Computed values

According to r2SCAN, BeCo2Ti [Fm-3m] has a shear modulus μ of 126 GPa and a Young's modulus of 315 GPa.
At the r2SCAN level, NdNi9U2 [R-3m] shows a shear modulus μ of 60 GPa and a Young's modulus of 158 GPa.
According to r2SCAN, AlFe2Mo [Fm-3m] has a shear modulus μ of 94 GPa and a Young's modulus of 236 GPa.
According to r2SCAN, AsIn4Te3 [I4/mmm] has a shear modulus μ of 23 GPa and a Young's modulus of 59 GPa.
According to r2SCAN, Ag4TeO5 [C2/c] has a shear modulus μ of 13 GPa and a Young's modulus of 36 GPa.
According to r2SCAN, potassium gadolinium molybdate (KGdMo2O8) [Pbcn] has a shear modulus μ of 18 GPa and a Young's modulus of 46 GPa.
According to r2SCAN+rVV10, Ga2Se5 [C2] has a shear modulus μ of 14 GPa and a Young's modulus of 33 GPa.
According to r2SCAN, AuSn2 [Pbca] has a shear modulus μ of 25 GPa and a Young's modulus of 67 GPa. In the lab, it shows a Young's modulus of 103 GPa (interfacial layer, nanoindentation).
At the r2SCAN+rVV10 level, InTi2W [P4/mmm] shows a shear modulus μ of 73 GPa and a Young's modulus of 190 GPa.
At the r2SCAN level, Ba3Bi4Pt4 [Immm] shows a shear modulus μ of 17 GPa and a Young's modulus of 47 GPa.
According to r2SCAN+rVV10, Lu3SbSe2 [P-3m1] has a shear modulus μ of 41 GPa and a Young's modulus of 107 GPa.
According to r2SCAN+U, AsCu2O7V [Cm] has a shear modulus μ of 42 GPa and a Young's modulus of 110 GPa.
According to r2SCAN, Co16Ge8SrTi7 [Fm-3m] has a shear modulus μ of 86 GPa and a Young's modulus of 223 GPa.
At the r2SCAN+rVV10 level, As7In24RuSe24 [P1] shows a shear modulus μ of 18 GPa and a Young's modulus of 46 GPa.
According to PBEsol, A15 trimolybdenum silicide [Pm-3n] has a shear modulus μ of 139 GPa and a Young's modulus of 356 GPa. Measurements on it find a Young's modulus of 294.2 GPa (293 K).
At the r2SCAN level, AlPd2 [Pnma] shows a shear modulus μ of 58 GPa and a Young's modulus of 156 GPa.